DFT results

In2 Sc1 Ta1 (Cmmm, orthorhombic) by PET-OMat-S (machine-learned potential) => bulk modulus B 97 GPa
ordered Mg0.25Cd0.125Zn0.625S (R3m, rhombohedral) by LAK => CBM effective mass 0.24 m_0
Fe1 Sn1 (P6/mmm, hexagonal), on the lattice of FeGe by LDA => net magnetic moment μ 0.58 μB per atom
PbHfO3 (P4mm), +1.6% uniaxial strain along [001] by PET-OMat-S (machine-learned potential) => energy difference ΔE with respect to the unstrained lattice 1.418 meV per atom, uniaxial normal stress (compression negative) 1.808 GPa